* Sc3InN4 in C2/m, C2/m order with 46% unlike pairs: PBEsol configurational energy relative to the ordered C2/m structure containing 42% unlike pairs 8.472 meV/atom